* amorphous In-Zn oxide (In:Zn = 5:1), Zn atom (bonded to 4 O at 1.86 to 2.05 Å), defect-free, quenched sample 2: r²SCAN with semicore states (remark: such values missed their lab check; a learned potential made the glass) ⁶⁷Zn quadrupole coupling C_Q (eQV_zz/h) 29.5 MHz
* O interstitial defect in a low-density amorphous InGaZnO₄ network (5.24 g cm⁻³), peroxo site (q = 0 geometry), O(1)–In 2.14/2.15 Å, O(2)–Zn 2.04 Å, O(2)–In 2.28 Å: HSE06 (remark: a learned potential made the glass; not checked against measurements, and a related check on crystals missed; the RPA puts such levels lower in energy; one site in one model; includes a lasting rearrangement of the glass) E_CBM - E(2−/0) 1.19 eV
* amorphous In-Ga-Zn oxide (In:Ga:Zn = 3:1:2), O atom (bonded to 3 In and 1 Zn; 2.47 Å from the defect) at interstitial H (charge -1; as a hydroxyl; nearest metals Zn at 2.2 Å, In at 2.5 Å, In at 2.7 Å, Ga at 3.3 Å and Ga at 3.3 Å): r²SCAN (remark: not checked against measurements; a learned potential made the glass; the structure isn't a minimum in HSE06; it may ionize in a larger cell; metals trap two of the electrons, and in HSE06 such forms are almost never as stable as charge +1; includes a lasting rearrangement of the glass; without the cell's charged background, about 0.2 eV higher per unit of positive charge; with the core hole its sign may differ) initial-state contribution to the O 1s binding energy shift from the average over O atoms in the defect-free film -0.07 eV, initial-state O 1s core-level binding energy shift relative to the same atom in the defect-free structure 0.08 eV
* isolated neutral Ca–W diatomic system, head-on approach along the lowest potential curve found, at the stated c.m. energy: scalar-relativistic PBE0 (remark: not checked against measurements) distance of closest approach at 300 eV 0.842 Å, distance of closest approach at 1000 eV 0.611 Å, distance of closest approach at 3000 eV 0.435 Å